- free-standing HfO2 slab (parent phase: polar orthorhombic Pca21, orientation: (111), cation layers: 10), uncapped clean surfaces, c-axis polar: one-shot HSE06 on r2SCAN+rVV10 orbitals and geometries (remark: not checked against measurements) E(parent bulk) − E(monoclinic P21/c bulk) 71.9 meV per cation
- unsupported 8-cation-layer Hf0.5Zr0.5O2 (100) slab cleaved from the tetragonal P42/nmc phase, Miller indices referred to a 3.6 × 3.6 × 5.2 Å cell, alternating Hf and Zr planes, 1 NH3 adsorbed per 37 Å² cell on each surface: PBEsol on r2SCAN+rVV10 geometries (remark: not checked against measurements) E(parent bulk) − E(monoclinic P21/c bulk) 106.7 meV per cation